DFT results

With RPBE//rev-vdW-DF2, we obtain for the reaction Al(C2H5)2* + TiCpCl3* → Al(C2H5)2Cl* + TiCpCl2* on Al-terminated Al3Ti(110) (remark: a lower minimum lies just before the saddle) an activation barrier with respect to the separately adsorbed reactants of 0.50 eV.

With HSE06//r2SCAN+rVV10, we obtain for the reaction HF(g) → HF(surface, split or whole) on surface-hydroxylated m-HfO2(001) having 7.6 bridging hydroxyls (OH) per nm² and then taking up 3.8 HF/nm² (1.05 nm² cell) (remark: not checked against measurements) an avg. reaction energy, zero to current coverage of -1.36 eV and an average ΔE of reaction over the coverage range from 1.9 per nm² to the present coverage of -1.26 eV.

With HSE06 ΔSCF on r2SCAN+rVV10 geometries, we obtain for an O atom (in C6H15O3Si; bonded to C and Si, and to Si of the surface) of reacted Si(OEt)4 (split into C6H15O3Si (on Si) and C2H5O (on Si)) on p(2×2) asymmetric-dimer reconstruction of clean Si(100) (coverage 0.85 per nm²) (remark: not checked against measurements; other products may be lower) an O 1s binding energy shift vs. O bound to C and Si in gaseous Si(OEt)4 of 1.59 eV.

With transition-state theory on r2SCAN+rVV10, we obtain for the etch step CF3I(g) → CF3 (on 1 O and 2 Sr) + I (on 2 Sr) (CF3I breaking its C-I bond) on tetragonal SrTiO3(001) exposing a bare SrO surface plane (1.21 nm² cell) (remark: not checked against measurements) a log10 of the rate of passing over the activation barrier in s⁻¹ per available site, gas reactant at 1 Torr, 250 °C of -5.9, a log10 of the rate of passing over the activation barrier in s⁻¹ per available site, gas reactant at 1 Torr, 600 °C of -2.6, a base-10 logarithm of the forward rate constant in s⁻¹ at 25 °C, with the adsorbed state as the initial state of -15.5, a base-10 logarithm of the forward rate constant in s⁻¹ at 250 °C, with the adsorbed state as the initial state of -3.3 and a base-10 logarithm of the forward rate constant in s⁻¹ at 600 °C, with the adsorbed state as the initial state of 3.2.

Calculations on the reaction Cl* + H* → HCl(g) (recombinative desorption) at neighbouring atoms of two dimers in one row (Si-Cl and Ge-H) on H-terminated Si(001)-(2×1) except at the reaction site (2.36 nm² cell) with HSE06-D3(BJ)//r2SCAN+rVV10 with a ωB97M-V cluster correction (remark: not checked against measurements) yield a ΔE_rxn (adsorbed products, before desorption) of 2.74 eV.

With r2SCAN+rVV10, we obtain for pyridine adsorbed on Ru(0001), with a full layer of H in fcc hollows (coverage 0.99 per nm², intact) (remark: not checked against measurements) an adsorbate binding energy Eb (more negative = stronger binding) of -0.54 eV.

With HSE06, we obtain for V_N near the interfaces of Si3N4 on polar-terminated GaN (5.5 Å into the amorphous Si3N4 from interface 1, the Ga face, (0001), of GaN against Si3N4, at a site bonded to 3 Si) (remark: one site in one model) a net spin moment of the cell at charge +1 of 0.00 μ_B and a minimum Si–Si distance across the vacancy (q = +1) of 2.48 Å.

Calculations on oxygen-vacancy–sulfur complex near the interface of an amorphous Al2O3 film on amorphous InGa3Zn2O8 (0.7 Å into the amorphous Al2O3 from interface 1) with HSE06 (remark: one site in one model) yield a net spin moment of the cell at charge +1 of 1 μ_B, a shortest bond length of the S atom, to Al, charge state +1 of 2.306 Å, an IAO charge of the S atom, charge state +1 of -0.08 e and a largest atomic Hirshfeld spin population, on S, charge state +1 of 0.56 μ_B.